Simulation summary

orthorhombic BaCaPb₄ (space group Pnma, No. 62); HSE06; ΔH_f: -0.4 eV per atom
tetragonal Mg₂Rh₅NiB₂ (space group P4/mbm, No. 127); r2SCAN; electronic density of states near the Fermi level (within about 0.4 eV): 0.480 states/eV per atom; spin polarization ratio near the Fermi energy: -22.29 %; maximum atom-resolved spin moment: 0.983 μ_B
BaN6 (space group P21/m), (010) surface, 6.5 Å film; PBEsol; VBM depth below vacuum: 5.2 eV
Y3Sc3C2 (space group C2); PBEsol (remark: doubtful: it relaxed to a cell whose proportions differ from the given one's by over 8%); atomic volume: 22 Å³/atom